First-principles data

- Hf4AuC2Bi (P-6m2): DFT-r2SCAN average Bader volume per Hf atom 13.5 Å³, average Bader volume per Au atom 26.4 Å³, average Bader volume per C atom 14.5 Å³, average Bader volume per Bi atom 28.4 Å³
- Sc2NiRh (P4/mmm): DFT-r2SCAN average Bader volume per Sc atom 10.5 Å³, average Bader volume per Ni atom 20.2 Å³, average Bader volume per Rh atom 23.2 Å³
- BaSrMgSb2 (Cmc2_1): r2SCAN+rVV10 average Bader volume per Ba atom 31.9 Å³, average Bader volume per Sr atom 20.7 Å³, average Bader volume per Mg atom 8.4 Å³, average Bader volume per Sb atom 57.9 Å³
- WCrSi2 (P4mm): DFT-r2SCAN average Bader volume per W atom 15.5 Å³, average Bader volume per Cr atom 10.4 Å³, average Bader volume per Si atom 12.6 Å³
- Rh2IrSn4 (C2/m): DFT-r2SCAN average Bader volume per Rh atom 19.7 Å³, average Bader volume per Ir atom 22.8 Å³, average Bader volume per Sn atom 21.3 Å³
- Hf2Ni3PdAl2 (P-4m2): DFT-r2SCAN average Bader volume per Hf atom 12.8 Å³, average Bader volume per Ni atom 16.7 Å³, average Bader volume per Pd atom 21.2 Å³, average Bader volume per Al atom 9.2 Å³
- NaLiPaTe3 (Cmcm): r2SCAN+rVV10 average Bader volume per Na atom 11.2 Å³, average Bader volume per Li atom 3.7 Å³, average Bader volume per Pa atom 23.5 Å³, average Bader volume per Te atom 48.8 Å³
- PdRhO3 (Cmmm): DFT-r2SCAN average Bader volume per Pd atom 14.3 Å³, average Bader volume per Rh atom 11.5 Å³, average Bader volume per O atom 10.0 Å³
- SrCdTc2O8 (I-4): DFT-r2SCAN average Bader volume per Sr atom 15.5 Å³, average Bader volume per Cd atom 14.5 Å³, average Bader volume per Tc atom 10.7 Å³, average Bader volume per O atom 13.8 Å³
- SrRhPdSb2 (P4/nmm): DFT-r2SCAN average Bader volume per Sr atom 19.2 Å³, average Bader volume per Rh atom 21.9 Å³, average Bader volume per Pd atom 22.8 Å³, average Bader volume per Sb atom 25.1 Å³
- Pd3Pt6Ag (P-3m1): DFT-r2SCAN average Bader volume per Pd atom 14.2 Å³, average Bader volume per Pt atom 16.0 Å³, average Bader volume per Ag atom 14.6 Å³
- SrAu2Al2 (I4/mmm): DFT-r2SCAN average Bader volume per Sr atom 18.9 Å³, average Bader volume per Au atom 34.7 Å³, average Bader volume per Al atom 9.5 Å³
- CuFeCr4Se4S4 (F-43m): DFT-r2SCAN average Bader volume per Cu atom 14.9 Å³, average Bader volume per Fe atom 13.3 Å³, average Bader volume per Cr atom 10.0 Å³, average Bader volume per Se atom 26.0 Å³, average Bader volume per S atom 23.2 Å³
- C13H14O5 (P2_1): r2SCAN+rVV10 average Bader volume per C atom 8.9 Å³, average Bader volume per H atom 6.6 Å³, average Bader volume per O atom 15.9 Å³
- Sc6Ni5Zn (Cmmm): DFT-r2SCAN average Bader volume per Sc atom 11.0 Å³, average Bader volume per Ni atom 21.1 Å³, average Bader volume per Zn atom 20.8 Å³
- C14H13AuClN3 (P-1): r2SCAN+rVV10 average Bader volume per N atom 12.5 Å³, average Bader volume per H atom 6.3 Å³, average Bader volume per Au atom 30.3 Å³, average Bader volume per C atom 10.2 Å³, average Bader volume per Cl atom 31.7 Å³
- C2H9N2O5PTi (P2_1/c): r2SCAN+U+rVV10 average Bader volume per N atom 12.6 Å³, average Bader volume per H atom 4.0 Å³, average Bader volume per Ti atom 7.0 Å³, average Bader volume per C atom 7.5 Å³, average Bader volume per P atom 2.8 Å³, average Bader volume per O atom 15.2 Å³
- La2Ni5C3 (P4/mbm): DFT-r2SCAN average Bader volume per La atom 20.0 Å³, average Bader volume per Ni atom 13.5 Å³, average Bader volume per C atom 10.1 Å³
- SrLaMg4Pt2 (Amm2): DFT-r2SCAN average Bader volume per Sr atom 20.7 Å³, average Bader volume per La atom 27.2 Å³, average Bader volume per Mg atom 13.0 Å³, average Bader volume per Pt atom 45.9 Å³
- Cs2Ag2ZrTe4 (C222): r2SCAN+rVV10 average Bader volume per Cs atom 39.0 Å³, average Bader volume per Ag atom 24.6 Å³, average Bader volume per Zr atom 16.8 Å³, average Bader volume per Te atom 45.5 Å³
- C12H8F2OS (P-1): r2SCAN+rVV10 average Bader volume per C atom 10.5 Å³, average Bader volume per H atom 6.2 Å³, average Bader volume per O atom 18.0 Å³, average Bader volume per S atom 7.1 Å³, average Bader volume per F atom 15.6 Å³
- C18H18O2 (P-1): r2SCAN+rVV10 average Bader volume per C atom 10.4 Å³, average Bader volume per H atom 6.5 Å³, average Bader volume per O atom 16.6 Å³
- Sc5Zn2Sn (I4/mcm): DFT-r2SCAN average Bader volume per Sc atom 14.0 Å³, average Bader volume per Zn atom 28.6 Å³, average Bader volume per Sn atom 40.5 Å³
- Zr2W3Si4 (Pnma): DFT-r2SCAN average Bader volume per Zr atom 13.6 Å³, average Bader volume per W atom 16.6 Å³, average Bader volume per Si atom 15.8 Å³